Computed values

Q: What does r²SCAN give for heavily lutetium-doped β-Ga$_2$O$_3$ (C2/m) with dopants occupying 4.17% of the gallium sites (1.6×10²¹ atoms/cm³) (periodic array of neutral dopants, site beside 6 O, at the undoped r2SCAN lattice, site symmetry m) (remark: not checked against measurements)?
A: The lattice strain along a if the cell were freed is 0.608 %, the fractional change in lattice parameter b upon cell relaxation is 0.655 %, the out-of-plane strain normal to a and b after variable-cell relaxation is 0.332 %, the dopant-induced linear strain normalized to dopant density is 3.35 Å^3 and the theoretical strain-induced band-gap shift (dopant lattice strain only) is -0.126 eV.